Computed values

When Na$_{2}$CaCl$_{4}$ (sodium calcium chloride) (space group Cmmm) is calculated with r2SCAN, the formation energy is -2.36 eV per atom.
We ran LDA on GeSb$_{2}$Te$_{4}$ (space group R3m) and found that its formation energy is -0.08 eV per atom. Measurements on GeSb2Te4 (phase not stated) find a formation enthalpy of -92 kJ/mol.